Computed values

* HfOsGe (P-62m, No. 189): r2SCAN quadrupole coupling size (Os) 273 MHz, highest NQR line (Os) 137 MHz
* BaSbTe2F (P4/nmm, No. 129): r2SCAN+rVV10 shifted to the HSE06 gap refractive index at 589 nm 1.77
* tetragonal BaTiO3 (P4mm, No. 99), point defect Ti_i: r2SCAN with HSE06 band edges (remark: further charges may be stable; By its imaginary polar vibration the perfect crystal would distort at 0 K, and these numbers are for the undistorted form) transition level below conduction band (+4/+3) 0.84 eV
* TiGeO4 (P21/c), at 300 K: r2SCAN median free path (heat carriers) 4.6 nm, median lifetime (heat carriers) 1.2 ps
* Ta2Co2Au (P4/mbm, No. 127), 197Au Mössbauer spectroscopy: r2SCAN quadrupole splitting (Au) 2.45 mm/s, field gradient Vzz (Au) 23.1 ×10²¹ V/m², field gradient's asymmetry (Au) 0.00
* AgIn3As2S2 (P-4m2, No. 115): HSE06 with spin–orbit coupling undoped conductivity over relaxation time (a, 600 K) 0.0057 ×10¹⁸ per Ω m s, undoped conductivity over relaxation time (a, 900 K) 0.096 ×10¹⁸ per Ω m s, undoped conductivity over relaxation time (c, 600 K) 0.0044 ×10¹⁸ per Ω m s, undoped conductivity over relaxation time (c, 900 K) 0.074 ×10¹⁸ per Ω m s
* SrCo2SbN (Cmcm, No. 63): r2SCAN with spin–orbit coupling orbital moments (spins along [0.90 1 0], Co) 0.052 μB
* BaGe4O9 (P321, No. 150), point defect As_Ge, Wyckoff site 6g, x = 0.15, y = 0.66, z = 0.59, growth conditions minimizing the defect's E_form: r2SCAN with HSE06 band edges (remark: The perfect crystal gains by a distortion that a defect or a carrier set off in another calculation, so it is probably unstable at 0 K, and these numbers are for the undistorted form) formation energy with Fermi level at valence band top (charge 0) 1.64 eV
* NaCd2OsO6 (P21/c, No. 14), 189Os Mössbauer spectroscopy: r2SCAN quadrupole coupling (Os) -9.68 mm/s, field gradient Vzz (Os) -13.6 ×10²¹ V/m², field gradient's asymmetry (Os) 0.91
* MoCr10C3 (Fm-3m, No. 225): r2SCAN with spin–orbit coupling orbital moments (spins along [1 −0.76 0.31], Mo) -0.007 μB, orbital moments (spins along [−0.40 −0.11 1], Mo) -0.008 μB
* C2/c Pd5B2(100) covered by Pnnm Pd2B(101): r2SCAN+rVV10 (remark: the work of separation missed its lab check) contact potential 0.11 eV
* Cu2MgSiS4 (I-42m, No. 121): r2SCAN (remark: signs depend on the cell's orientation) Pockels coefficient (r63) 0.09 pm/V
* CsLiMoO4 (F-43m), electrons: HSE06 with spin–orbit coupling Seebeck coefficient at 900 K (doping 1e+18 per cm³) -821 μV/K, Seebeck coefficient at 900 K (doping 1e+19 per cm³) -623 μV/K, Seebeck coefficient at 900 K (doping 1e+20 per cm³) -425 μV/K, Seebeck coefficient at 900 K (doping 1e+21 per cm³) -228 μV/K
* FeIr4Al5 (P4/mmm, No. 123): r2SCAN least unscreened plasma energy over polarisations 3.76 eV
* RhSbS3 (Pnma, No. 62), point defect Te_Sb: DD-RSH-CAM (remark: further charges may be stable) transition level above valence band (+1/-1) 0.62 eV, transition level below conduction band (+1/-1) 0.56 eV
* SrIr2PdGa4 (R-3m, No. 166): r2SCAN quadrupole coupling size (Ir) 34.7 MHz, highest NQR line (Ir) 17.4 MHz